First-principles data

[r2SCAN+rVV10 + spin-orbit coupling] interstitial H inside the layer in free-standing monolayer 1T-PtSe2 (remark: such values missed their lab check): (-1/0) defect level above the top of the valence band = 0.97 eV, (-1/0) defect level below the bottom of the conduction band = 0.43 eV, vacuum-referenced (0/-1) charge transition level = -4.78 eV
[transition-state theory on rev-vdW-DF2//r2SCAN+rVV10 (no better than guessing on published processes)] bare (100) face of TiN vs. amorphous SiO2 with 4.1 OH per nm², initial uptake of tricarbonyl(cycloheptatriene)molybdenum after the inhibitor butanethiol (100 Pa; a layer with a one-molecule gap in each cell wherever it stays), 10 Pa precursor partial pressure (remark: this method missed its lab check on sticking probabilities; first steps on ideal surfaces, not a film's selectivity; one patch of a glass that a learned potential made; the limits are for a further step that takes 1 s or no time; the slab has a lower form; this approach missed its lab check on selectivity; uptake on SiO2 may be too low; uptake on TiN(100) is rough): lower-bound estimate of the decadic logarithm of the uptake-rate ratio of TiN(100) to SiO2 at 150 °C = -34.3, lower-bound estimate of the decadic logarithm of the uptake-rate ratio of TiN(100) to SiO2 at 250 °C = -28.1, lower-bound estimate of the decadic logarithm of the uptake-rate ratio of TiN(100) to SiO2 at 350 °C = -23.9, upper limit of log10 of the uptake rate on TiN(100) over that on SiO2 at 150 °C = -32.6, upper limit of log10 of the uptake rate on TiN(100) over that on SiO2 at 250 °C = -24.3, upper limit of log10 of the uptake rate on TiN(100) over that on SiO2 at 350 °C = -18.6
[GGA-PBEsol] RbTaO3 (perovskite), stress-free, space group Amm2, pseudocubic axes a ≤ b ≤ c (remark: not checked against measurements; functionals disagree on whether it's polar; its symmetry isn't settled; one mode may be slightly unstable): average a-axis polar displacement of tantalum atoms = 0.000 Å, average b-axis polar displacement of tantalum atoms = 0.063 Å, average c-axis polar displacement of tantalum atoms = 0.065 Å
[r2SCAN + a Boltzmann size-effect model] Cu3Au-type Cu3Pd, monocrystalline with (001) top facet, current flow along [100], zero surface specularity (remark: not checked against measurements; its bulk resistivity comes from a calculation that missed its lab check): thin-film resistivity at 295 K and 5 nm thickness = 7.95 μΩ cm, thin-film resistivity at 295 K and 10 nm thickness = 5.79 μΩ cm, thin-film resistivity at 295 K and 20 nm thickness = 4.42 μΩ cm
[r2SCAN+rVV10] one Rh atom on free-standing monolayer 1H-MoS2 with two S vacancies, one in each face and as close as they can be, at 6% biaxial tension (remark: this method missed its lab check): binding strength at the deepest site, measured from the isolated atom (positive if bound) = 6.48 eV, penetration transition-state energy vs. free atom = -6.09 eV, adsorption energy at the most stable site relative to bulk Rh, negative if more stable than the bulk = -0.69 eV, transition-state energy of through-layer migration, bulk rhodium as reference = -0.30 eV, energy relative to an adatom on the pristine sheet at its deepest site = -3.09 eV, transition-state energy for passing through the sheet, relative to an adatom on the pristine sheet = -2.70 eV
[scalar-relativistic LDA] free pair of neutral niobium and xenon atoms, collision treated classically, repulsive wall only, lowest state found, as a function of relative translational energy (remark: not checked against measurements): σm at 100 eV = 5.78 Å², σm at 300 eV = 3.59 Å², σm at 1000 eV = 1.93 Å², σm at 3000 eV = 1.04 Å²
[transition-state theory on optB88-vdW//r2SCAN+rVV10] bare tungsten(110), reaction Ru(tmm)(CO)3 → C7H5O3Ru* + H* (by C-H scission; Ru(tmm)(CO)3 = tricarbonyl(trimethylenemethane)ruthenium) at a full inhibitor layer of ethanol (bound by EtOH → C2H5O* + ½ H2; 6.7 per nm²), less one molecule per cell,, in-plane cell area 1.48 nm², pressure of the gas 10 Pa (remark: not checked against measurements; assumes that the H is carried off; other bonds change too; the inhibitors move aside, over an unknown barrier; the reference layer relaxed to a lower form; with estimated vibrations): log₁₀ of the net reaction rate per surface site (s⁻¹) at 150 °C, side reactions ignored = -7.6, log₁₀ of the net reaction rate per surface site (s⁻¹) at 250 °C, side reactions ignored = -6.8, log₁₀ of the net reaction rate per surface site (s⁻¹) at 350 °C, side reactions ignored = -6.2
[r2SCAN with semicore states] amorphous InGaZnO4 of low density (5.53 g/cm³), Ga atom (bonded to 4 O at 1.80 to 1.93 Å), defect-free, quenched sample 6 (remark: such values missed their lab check; a learned potential made the glass): gallium-71 quadrupolar coupling C_Q = 25.1 MHz